DFT results

Crystal	Symmetry	Case	Method	Result
tetragonal Al7Ni2Ru5	P4/mmm, tetragonal	cobalt substitutional on ruthenium (next to 8 Al, 2 Ni and 4 Ru), 20% Co doping	HSE06 hybrid DFT	near-Fermi-level density of states (DOS, window half-width ≈ 0.4 eV) 0.387 states/eV per atom; degree of spin polarisation around EF 9.73 %; total spin magnetic moment of the cell 0.460 μB; largest local magnetic moment (spin contribution) 1.169 μB
ScPdAuAg	I-4m2	-	HISS	near-Fermi-level density of states (DOS, window half-width ≈ 0.4 eV) 0.323 states/eV per atom
rhombohedral Al5Cu2	R-3m, rhombohedral	gallium substitutional on aluminum (next to 12 Al), 1 in every 35 substituted	HSE06 hybrid DFT	near-Fermi-level density of states (DOS, window half-width ≈ 0.4 eV) 0.291 states/eV per atom
tetragonal AlRh2Mg	P4/mmm, tetragonal	-	HSE06 hybrid DFT	near-Fermi-level density of states (DOS, window half-width ≈ 0.4 eV) 0.239 states/eV per atom
tetragonal Ga8AgMg2	P4/mmm, tetragonal	-	DFT (PBEsol)	near-Fermi-level density of states (DOS, window half-width ≈ 0.4 eV) 0.369 states/eV per atom
cubic FeCo2Ge	Pm-3m, cubic	-	MS-PBEl	near-Fermi-level density of states (DOS, window half-width ≈ 0.4 eV) 0.397 states/eV per atom; largest local magnetic moment (spin contribution) 3.111 μB
tetragonal AuTaHf2	P4/mmm, tetragonal	-	r2SCAN meta-GGA	near-Fermi-level density of states (DOS, window half-width ≈ 0.4 eV) 0.822 states/eV per atom
AgSnBi	R-3m	neutral Ag interstitial, 24-atom cell	HSE06 hybrid DFT	near-Fermi-level density of states (DOS, window half-width ≈ 0.4 eV) 0.246 states/eV per atom
θ-tantalum nitride	-	hydrogen substitutional on nitrogen, 25% H doping	AM05	near-Fermi-level density of states (DOS, window half-width ≈ 0.4 eV) 0.355 states/eV per atom
orthorhombic MoW2NbB4	Amm2, orthorhombic	gallium substitutional on boron (site 1 of 3), 1 in every 12 substituted	DFT (PBEsol)	near-Fermi-level density of states (DOS, window half-width ≈ 0.4 eV) 0.391 states/eV per atom
orthorhombic ordered Ta0.25Nb0.75Pt3	Fmm2, orthorhombic	-	DFT (PBEsol)	near-Fermi-level density of states (DOS, window half-width ≈ 0.4 eV) 0.581 states/eV per atom; ΔH_mix relative to TaPt3 (Pmmn) and NbPt3 (Pmmn) -0.211 meV atom⁻¹
Mg2La	P63/mmc	-	rev-vdW-DF2	near-Fermi-level density of states (DOS, window half-width ≈ 0.4 eV) 1.118 states/eV per atom